Computed values

The recoil ejection of SiF from the surface of Cl-capped Si(111) (one Cl per first-layer Si) functionalized with 2.6 F per nm² by displacement of Cl (kick along the outward normal to the group SiF as a whole, which has 3 Si-Si bonds to the surface and whose Si lies 2.06 Å below the highest atom, 1.15 nm² cell at 0 K, one trajectory after a recoil of 7.731 eV) was studied in r2SCAN molecular dynamics, where its potential energy gain after 9.38 fs equals 0.91 eV, its potential energy gain after 19.9 fs equals 2.80 eV, its potential energy gain after 33.34 fs equals 4.57 eV, its potential energy gain after 49.5 fs equals 5.19 eV, its potential energy gain after 67.37 fs equals 5.48 eV and its potential energy gain after 86.85 fs equals 6.22 eV.